Computed values

Compound & Symmetry & Case & Method & Result \\
\hline
BaMn$_{2}$As$_{2}$ (barium manganese arsenide) & I4/mmm & (001) face & the study of adsorption in BEEF-vdW (on RPBE's structures) & standard deviation of the hydrogen adsorption energy over the BEEF-vdW ensemble 0.17 eV; standard deviation of the nitrogen adsorption energy over the BEEF-vdW ensemble 0.21 eV; BEEF-vdW ensemble uncertainty in the adsorption energy difference between H and N 0.17 eV \\
Zr$_{2}$NbSi$_{2}$ & P4/mbm & (110) face, slab: large & the study of adsorption in BEEF-vdW (on RPBE's structures) & standard deviation of the hydrogen adsorption energy over the BEEF-vdW ensemble 0.07 eV \\
Y$_{2}$CuGeBi & P6$_{3}$/mmc & (11-28) face & the study of adsorption in BEEF-vdW (on RPBE's structures) & standard deviation of the hydrogen adsorption energy over the BEEF-vdW ensemble 0.12 eV; BEEF-vdW uncertainty in the adsorption energy of CH$_{3}$ 0.18 eV; standard deviation of E$_{ads}$(H) − E$_{ads}$(CH$_{3}$) over the BEEF-vdW ensemble 0.08 eV \\
Ti$_{3}$Si$_{2}$ & P4/mbm & (001) face, slab: large & the study of adsorption in BEEF-vdW (on RPBE's structures) & standard deviation of the hydrogen adsorption energy over the BEEF-vdW ensemble 0.13 eV \\
MoZn$_{7}$ & Fm-3m & (100) face, slab: large & the study of adsorption in BEEF-vdW (on RPBE's structures) & standard deviation of the hydrogen adsorption energy over the BEEF-vdW ensemble 0.11 eV \\
Y$_{2}$Ni$_{4}$Ga$_{3}$ & Cmce & (021) face & the study of adsorption in BEEF-vdW (on RPBE's structures) & standard deviation of the hydrogen adsorption energy over the BEEF-vdW ensemble 0.07 eV; BEEF-vdW uncertainty in the adsorption energy of CO 0.31 eV; standard deviation of E$_{ads}$(H) − E$_{ads}$(CO) over the BEEF-vdW ensemble 0.30 eV \\
Mg$_{2}$Au & Pnma & (210) face & the study of adsorption in BEEF-vdW (on RPBE's structures) & standard deviation of the hydrogen adsorption energy over the BEEF-vdW ensemble 0.17 eV; BEEF-vdW uncertainty in the adsorption energy of CO 0.12 eV; standard deviation of E$_{ads}$(H) − E$_{ads}$(CO) over the BEEF-vdW ensemble 0.13 eV \\
La$_{2}$Pt$_{6}$Al & P-3m1 & (0001) face & the study of adsorption in BEEF-vdW (on RPBE's structures) & standard deviation of the hydrogen adsorption energy over the BEEF-vdW ensemble 0.15 eV \\
Ta6S & P-1 & (001) surface & the study of adsorption in BEEF-vdW (on RPBE's structures) & standard deviation of the hydrogen adsorption energy over the BEEF-vdW ensemble 0.06 eV \\
Li$_{2}$Pd$_{5}$Si & Pbam & (201) face & the study of adsorption in BEEF-vdW (on RPBE's structures) & standard deviation of the hydrogen adsorption energy over the BEEF-vdW ensemble 0.11 eV; standard deviation of the sulfur adsorption energy over the BEEF-vdW ensemble 0.20 eV; BEEF-vdW ensemble uncertainty in the adsorption energy difference between H and S 0.14 eV \\
Hf$_{3}$NiSi$_{3}$ & C2/m & (20-1) face, slab: large & the study of adsorption in BEEF-vdW (on RPBE's structures) & standard deviation of the hydrogen adsorption energy over the BEEF-vdW ensemble 0.11 eV \\
Sr$_{2}$Pd$_{3}$P$_{3}$ & Immm & (116) face & the study of adsorption in BEEF-vdW (on RPBE's structures) & standard deviation of the hydrogen adsorption energy over the BEEF-vdW ensemble 0.08 eV; standard deviation of the sulfur adsorption energy over the BEEF-vdW ensemble 0.12 eV; BEEF-vdW ensemble uncertainty in the adsorption energy difference between H and S 0.09 eV \\
Nb$_{4}$CuSi & P4/mcc & (100) face & the study of adsorption in BEEF-vdW (on RPBE's structures) & standard deviation of the hydrogen adsorption energy over the BEEF-vdW ensemble 0.06 eV \\
Y3NiRh & P21/m & (101) surface, slab: large & the study of adsorption in BEEF-vdW (on RPBE's structures) & standard deviation of the hydrogen adsorption energy over the BEEF-vdW ensemble 0.12 eV \\
Zr$_{2}$Ti$_{2}$N$_{3}$ & C2/m & (31-1) face & the study of adsorption in BEEF-vdW (on RPBE's structures) & standard deviation of the hydrogen adsorption energy over the BEEF-vdW ensemble 0.15 eV \\
CoCuSb2 & P-3m1 & (10-10) surface & the study of adsorption in BEEF-vdW (on RPBE's structures) & standard deviation of the hydrogen adsorption energy over the BEEF-vdW ensemble 0.10 eV; standard deviation of the oxygen adsorption energy over the BEEF-vdW ensemble 0.23 eV; BEEF-vdW ensemble uncertainty in the adsorption energy difference between H and O 0.19 eV \\